Compound, Case, Theory, Result
(10-10)-oriented wurtzite BP surface, 13.8 Å thick layer, rSCAN, E_vac − E_CBM 4.5 eV
CoSi2, "(111) film, about 12 Å thick", DFT (PBEsol), vacuum work function 5.1 eV